Relaxed structures from a DFT study of Cu on Ga's site next to interstitial Li in GaAs (F-43m)

They can include metastable forms, forms that only their symmetry keeps from distorting, and reference structures, such as a clean host or a free molecule. Many lattices were held, and may come from another functional. Learned potentials proposed many of the starting structures, and made any amorphous part.

A supercell with the defect (108 As, 1 Cu, 107 Ga and 1 Li atoms, charge -1), relaxed in r2SCAN:
217
Lattice="0 0 -17.0037 17.0042 0 0 0 -17.0043 0" pbc="T T T"
Ga 2.812 -14.198 -16.967
Ga 5.669 -11.336 -17.001
Ga 5.688 -5.688 -16.995
Ga 11.336 -5.669 -17.001
Ga 14.198 -2.812 -16.967
Li 1.312 -1.313 -15.692
As 1.371 -15.63 -15.633
As 7.082 -15.59 -15.589
As 12.771 -15.59 -15.591
As 9.922 -12.756 -15.587
As 15.59 -12.771 -15.591
As 4.251 -12.75 -15.59
As 1.416 -9.922 -15.588
As 7.086 -9.917 -15.586
As 12.755 -9.922 -15.587
As 4.246 -7.083 -15.586
As 9.917 -7.086 -15.586
As 15.59 -7.082 -15.589
As 12.749 -4.252 -15.59
As 1.41 -4.218 -15.594
As 7.083 -4.246 -15.586
As 4.218 -1.41 -15.594
As 9.922 -1.416 -15.588
As 15.63 -1.371 -15.633
Ga 0.037 -14.198 -14.192
Ga 5.682 -14.151 -14.178
Ga 11.35 -14.182 -14.181
Ga 14.182 -11.351 -14.181
Ga 2.836 -11.339 -14.168
Ga 8.508 -11.336 -14.172
Ga -0.001 -8.504 -14.173
Ga 5.666 -8.501 -14.17
Ga 11.336 -8.508 -14.172
Ga 8.501 -5.666 -14.17
Ga 14.151 -5.682 -14.178
Ga 2.824 -5.649 -14.18
Ga 5.649 -2.824 -14.18
Ga 11.339 -2.836 -14.168
Ga 8.504 0.001 -14.173
Ga 14.198 -0.037 -14.192
Ga 2.873 -16.869 -14.131
Ga 16.868 -2.873 -14.131
As 9.922 -15.587 -12.755
As 15.586 -15.586 -12.766
As 12.755 -12.755 -12.757
As 1.414 -12.75 -12.753
As 7.093 -12.747 -12.75
As 4.251 -9.918 -12.753
As 9.92 -9.92 -12.753
As 15.587 -9.922 -12.755
As 1.418 -7.083 -12.758
As 7.084 -7.084 -12.753
As 12.747 -7.093 -12.75
As 9.918 -4.252 -12.752
As 4.249 -4.249 -12.755
As 1.41 -1.41 -12.786
As 7.083 -1.418 -12.758
As 12.749 -1.414 -12.753
As 4.301 -15.548 -12.703
As 15.548 -4.302 -12.703
Ga 16.999 -17 -11.355
Ga 2.824 -2.824 -11.355
Ga 2.825 -14.151 -11.322
Ga 8.507 -14.172 -11.337
Ga 14.177 -14.177 -11.344
Ga 0.003 -11.336 -11.335
Ga 5.669 -11.335 -11.335
Ga 11.34 -11.341 -11.34
Ga 2.834 -8.501 -11.338
Ga 8.503 -8.503 -11.337
Ga 14.172 -8.507 -11.337
Ga 0.009 -5.688 -11.316
Ga 5.667 -5.667 -11.337
Ga 11.335 -5.669 -11.335
Ga 8.501 -2.834 -11.339
Ga 14.151 -2.826 -11.322
Ga 5.688 -0.009 -11.316
Ga 11.336 -0.003 -11.335
As 1.415 -15.59 -9.922
As 7.093 -15.585 -9.911
As 12.754 -15.587 -9.92
As 9.921 -12.753 -9.919
As 15.587 -12.754 -9.92
As 4.254 -12.747 -9.911
As 1.417 -9.917 -9.918
As 7.086 -9.918 -9.918
As 12.753 -9.921 -9.919
As 4.251 -7.084 -9.92
As 9.918 -7.086 -9.918
As 15.585 -7.093 -9.911
As 7.084 -4.251 -9.92
As 12.747 -4.254 -9.911
As 1.418 -4.246 -9.921
As 4.246 -1.418 -9.922
As 9.917 -1.418 -9.918
As 15.59 -1.415 -9.922
Ga 14.173 -17.002 -8.5
Ga 5.667 -14.172 -8.497
Ga 11.339 -14.171 -8.502
Ga 17.002 -14.173 -8.5
Ga 2.832 -11.336 -8.497
Ga 8.503 -11.338 -8.501
Ga 14.171 -11.339 -8.502
Ga 0 -8.506 -8.498
Ga 5.667 -8.503 -8.502
Ga 11.338 -8.503 -8.501
Ga 2.834 -5.666 -8.503
Ga 8.503 -5.667 -8.502
Ga 14.172 -5.667 -8.497
Ga -0.001 -2.831 -8.5
Ga 5.666 -2.834 -8.503
Ga 11.336 -2.832 -8.497
Ga 2.831 0.001 -8.5
Ga 8.506 0 -8.498
As 4.249 -15.587 -7.083
As 9.918 -15.586 -7.086
As 15.588 -15.588 -7.081
As 1.417 -12.756 -7.082
As 7.085 -12.753 -7.084
As 12.753 -12.753 -7.087
As 4.251 -9.92 -7.084
As 9.919 -9.919 -7.085
As 15.586 -9.918 -7.086
As 1.418 -7.086 -7.087
As 7.086 -7.086 -7.086
As 12.753 -7.085 -7.084
As 4.252 -4.252 -7.086
As 9.92 -4.251 -7.084
As 15.587 -4.249 -7.083
As 1.416 -1.416 -7.082
As 7.086 -1.418 -7.087
As 12.755 -1.417 -7.083
Ga 11.335 -16.999 -5.669
Ga 2.823 -14.182 -5.654
Ga 8.502 -14.171 -5.666
Ga 14.168 -14.168 -5.664
Ga 5.664 -11.34 -5.664
Ga 11.337 -11.337 -5.667
Ga 16.999 -11.335 -5.669
Ga 2.832 -8.508 -5.668
Ga 8.503 -8.503 -5.667
Ga 14.171 -8.502 -5.666
Ga 0.003 -5.669 -5.668
Ga 5.669 -5.669 -5.67
Ga 11.34 -5.664 -5.664
Ga 2.836 -2.836 -5.666
Ga 8.508 -2.832 -5.668
Ga 14.182 -2.823 -5.654
Ga 0 -0.001 -5.651
Ga 5.669 -0.003 -5.668
As 12.745 -15.588 -4.259
As 9.917 -12.753 -4.252
As 15.588 -12.745 -4.259
As 7.085 -9.921 -4.251
As 12.753 -9.918 -4.252
As 4.254 -7.093 -4.257
As 9.921 -7.085 -4.251
As 1.414 -4.252 -4.255
As 7.093 -4.254 -4.257
As 4.251 -1.414 -4.255
As 1.413 -15.59 -4.233
As 7.084 -15.587 -4.25
As 4.247 -12.755 -4.249
As 1.417 -9.922 -4.249
As 15.587 -7.084 -4.25
As 12.755 -4.247 -4.249
As 9.922 -1.417 -4.249
As 15.59 -1.413 -4.233
Ga 2.826 -5.682 -2.854
Ga 5.682 -2.826 -2.854
Ga 8.504 -17.002 -2.831
Ga 14.188 -16.958 -2.816
Ga 5.66 -14.177 -2.828
Ga 11.341 -14.168 -2.836
Ga 16.958 -14.188 -2.816
Ga 2.823 -11.35 -2.822
Ga 8.502 -11.339 -2.833
Ga 14.168 -11.341 -2.836
Ga 5.667 -8.507 -2.833
Ga 11.339 -8.502 -2.833
Ga 17.002 -8.504 -2.831
Ga 8.507 -5.667 -2.833
Ga 14.176 -5.66 -2.828
Ga 0.037 -2.812 -2.806
Ga 11.35 -2.823 -2.822
Ga 2.812 -0.037 -2.806
As 4.301 -4.301 -1.457
As 4.238 -15.586 -1.418
As 9.924 -15.588 -1.416
As 15.602 -15.602 -1.402
As 1.413 -12.771 -1.414
As 7.084 -12.754 -1.417
As 12.745 -12.745 -1.417
As 4.249 -9.922 -1.417
As 9.918 -9.918 -1.418
As 15.588 -9.924 -1.416
As 1.415 -7.082 -1.415
As 7.093 -7.093 -1.42
As 12.754 -7.084 -1.417
As 9.922 -4.249 -1.417
As 15.586 -4.238 -1.418
As 1.371 -1.371 -1.374
As 7.082 -1.415 -1.415
As 12.771 -1.413 -1.414
Cu 16.94 -16.94 -0.064
Ga 2.873 -2.873 -0.136
Ga 5.649 -17 -0.005
Ga 8.504 -14.173 -0.002
Ga 14.188 -14.188 -0.047
Ga 0.001 -11.354 0
Ga 11.335 -11.335 -0.005
Ga 2.831 -8.504 -0.001
Ga 8.506 -8.506 -0.001
Ga 14.173 -8.505 -0.002
Ga 17 -5.649 -0.005
Ga 8.504 -2.831 -0.001
Ga 11.354 0 0
